{"formula": "potassium orthostannate (1̄13)", "sg": "No. 2", "case": "top layer O, then K, from the bulk band edges", "xc": "DFT (r2SCAN)", "CBM depth below vacuum [eV]": 1.43}
{"formula": "Nb₃TeI₇", "sg": "No. 156", "case": "vacancy on the Te sublattice", "xc": "r2SCAN+rVV10 with HSE06 band edges", "zero-phonon line energy E_ZPL for capture of an electron by the defect with charge +1 [eV]": 0.81, "lattice relaxation energy for electron capture by the +1 charge state [eV]": 0.20, "average vibrational quantum for electron capture by a centre of charge +1 [meV]": 22, "lower limit on the Huang–Rhys factor for electron capture by a center of charge +1": 8.9, "classical barrier for nonradiative electron capture in the +1 charge state [eV]": 0.47, "luminescence band maximum for radiative capture of an electron by the defect with charge +1 [eV]": 0.61}
{"formula": "Ba₂SrWO₆", "sg": "No. 148", "xc": "DFT (r2SCAN)", "cell volume per atom [Å3/atom]": 15.8}
{"formula": "C15 CaPd₂ (110)", "sg": "No. 227", "case": "top layer CaPd, then Pd", "xc": "DFT (r2SCAN)", "workfunction [eV]": 3.08}
{"formula": "Mg2Cd3TeS4", "sg": "I-4m2", "case": "F on Te's site, in the growth that favours it most", "xc": "r2SCAN+rVV10 with HSE06 band edges", "defect formation energy of the +1 charge state for E_F at the valence band edge [eV]": 1.09, "defect formation energy of the -1 charge state for E_F at the valence band edge [eV]": 2.94}
{"formula": "Pt₂PdAl (111)", "sg": "No. 69", "case": "top layer Pt, then PtAl", "xc": "DFT (r2SCAN)", "mean in-plane tensile surface stress [N/m]": 2.2}
{"formula": "Li2PdO2", "sg": "Immm", "case": "Cl on O's site", "xc": "r2SCAN with HSE06 band edges", "remark": "further charges may be stable", "no. of unpaired e⁻ (charge +1)": 0.00, "no. of unpaired e⁻ (charge 0)": 1}
{"formula": "cubic LaAlO3", "sg": "Pm-3m", "case": "neutral O vacancy, O-rich", "xc": "DFT (r2SCAN)", "E_f (unrelaxed) [eV]": 6.68, "change in total magnetization [μ_B]": 0.0}